First-principles data

periclase (magnesium oxide), nearest-neighbor Ga_Mg–V_Mg pair, charge 0, spin 1/2, about Cs symmetry, nucleus: O with 5 Mg at 2.00 to 2.05 Å, 3.05 Å from the atom with the most spin by DD-PBE0 on HSE06 geometries (remark: HSE06, which gave the structure, may spread the hole too far) => ¹⁷O Fermi contact term -3.53 MHz, electron–nuclear dipolar coupling constant T for ¹⁷O (A∥ = A_iso + 2T) -4.33 MHz, nuclear quadrupole coupling constant of ¹⁷O 1.11 MHz, local spin population from Voronoi analysis 0.023 electrons
tetragonal IrO₂ (iridium oxide) (space group P4₂/mnm), Pdᵢ defect by optB86b-vdW on r²SCAN geometries (remark: not checked against measurements) => solution energy of Pd relative to bulk Pd 5.22 eV
EtOH adsorbed on bare diamond(100), with symmetric dimers (2×1), coverage 0.99 per nm², reacted: split into C2H5O (on C) and H (on C), 1 O-H bond opened by HSE06-D3//r²SCAN+rVV10 (remark: the same calculation in r2SCAN+rVV10 missed its lab check; other products may be lower) => reactive adsorption energy from the gas (negative if exothermic) -3.56 eV
Ir(CH₂CHCH) adsorbed on Si-terminated IrSi(011) (b < a < c) precovered with 2.5 Cl nm⁻², periodic surface cell of 1.57 square nanometres by optB88-vdW//rev-vdW-DF2 (remark: the same calculation in rev-vdW-DF2 missed its lab check on clean surfaces) => E_form (ref. Ir(s), CH₄(g), H₂(g)) 3.18 eV, change in E_ads with respect to the pristine surface (positive = less strongly bound) -0.14 eV